Calculated properties

With r2SCAN+rVV10, we obtain for the (111) surface plane of Cs₄Te₂Se₃S (P1) a specific surface energy of 0.33 J/m2.
Calculations on Mg2TaCu3As4 (P-42m) with HSEsol yield a ΔHf of -0.37 eV/atom.
Calculations on the (101) surface of LiCaCuSiS4 (I-4) with r²SCAN yield a specific surface energy of 0.48 J/m2.
Calculations on CaY2Bi2Te3 (P4/nmm) with r2SCAN+rVV10 yield a magnetization M of 0.00 μ_B/atom.